Computed values

[optB86b-vdW] GeSiO4 (C2, No. 5), C2 order with 12% unlike pairs (remark: doubtful: it includes the strain energy of another functional's geometry): energy difference ΔE with respect to the C2 arrangement having 75% dissimilar-atom pairs = -15.55 meV atom⁻¹